First-principles data

[DFT-r2SCAN] (010) LaErSc₂O₆ surface (Pmc2₁, #26) (remark: 4f levels left out): ionization potential (IP) = 5.47 eV
[DFT-r2SCAN] Y2ThSi12O4 (R-3m): ρ = 3.84 g/cm^3, signed distance to the hull of all other phases (positive above) = 20 meV per atom, cohesive energy Ec = 5.68 eV/atom
[an index that was given by hand] Ba5Nb4O15 (P-3m1), gap: HSE06, wavelength: 193, period: 100, width: 30, height: 150 (remark: with an index that was given by hand): extinction ratio of the wire-grid polariser at a wavelength of 193 nm = 54.2 dB, wire-grid polarizer transmittance at 193 nm = 28 %, Re(ñ) of the film at 193 nm = 2.19, imaginary part of the film's refractive index at 193 nm = 1.17
[DFT-PBEsol] FeRh₃Ga₄ (Im3̄m, #229): ρ = 10.29 g/cm^3, signed distance to the hull of all other phases (positive above) = 23 meV per atom, density of states at the Fermi level = 0.28 per eV per atom
[DFT-r2SCAN] AgS (F4̄3m, #216): calculated band gap = 0.00 eV
[DFT-r2SCAN] rock-salt SnP: magnetization M = 0.00 μB per atom
[DFT-r2SCAN] In₈GaPb₂ (C2/m, #12): magnetization M = 0.00 μB per atom
[DFT-r2SCAN] TiVOs₆B₁₆ (R3m, #160): electrical resistivity at 300 K = 46.5 μΩ cm
[DFT-r2SCAN] Cs₄ZnBeSn₂Te₈ (Cc, #9): E_form = -0.80 eV/atom
[DFT-r2SCAN] TaMo₂S₆ (Cmcm, #63): bulk modulus B0 = 43 GPa
[DFT-r2SCAN] Rh₈Zn₃Si₅ (R3, #146): bulk modulus B0 = 206 GPa
[DFT-r2SCAN] Ta2GaC MAX phase (P63/mmc), (10-10) surface: surface formation energy = 2.06 J/m^2
[r2SCAN+rVV10] Cs₂Tl₂PdSn₂Te₉ (P4/mbm, #127): E_form = -0.50 eV/atom
[DFT-r2SCAN] ScHfZrN3 (Imm2): bulk modulus B0 = 253 GPa
[r2SCAN+rVV10] Hg₂CdZnSeS₃ (P2₁, #4): E_form = -0.52 eV/atom
[DFT-r2SCAN] Sc₃ZnAl₇Ge (Cmcm, #63): bulk modulus B0 = 93 GPa
[isotropic Eliashberg theory in r2SCAN] SrGaSn (P3m1): Tc obtained from the isotropic Eliashberg equations with the r²SCAN functional = 4.4 K
[DFT-r2SCAN] Hf3Cu4Si2 (P-62m): modulus of elasticity in shear = 90 GPa, E = 227 GPa
[PBEsol, with HSE06's band energies] ZnH₂ (P4₂/mnm, #136), carriers: electrons: acoustic-phonon resistivity share ρac/ρ for electrons (nearest 5%) = 30 %, HSE06 electron DOS effective mass = 0.56 m_0
[r2SCAN+rVV10] (101̄4) Ba₆NiHf₅O₁₈ surface (R3̄m, #166), without spin polarization: ionization potential (IP) = 4.49 eV
[DFT-r2SCAN] Mg₅Sc₂O₈ (I4/mmm, #139): magnetization M = 0.00 μB per atom
[DFT-HSE06] ScOI (Pmmn, #59): calculated smallest direct gap = 3.37 eV
[r2SCAN+rVV10] HgCdZn (Fmmm, #69): majority-minus-minority spin polarisation of the current = 0.00 %, Fermi velocity (RMS average) = 13.01 10⁵ m/s, minimum plasma energy ħω_p over all directions = 6.90 eV, electron mean free path–resistivity product λρ_0 = 11.3 10⁻¹⁶ Ω m², ρ0λ along the optimal transport axis = 9.5 10⁻¹⁶ Ω m², highest ρλ among the transport axes = 13.8 10⁻¹⁶ Ω m²
[DFT-r2SCAN] (010) Si₁₆BC₁₄N surface (Pmm2, #25): surface formation energy = 2.93 J/m^2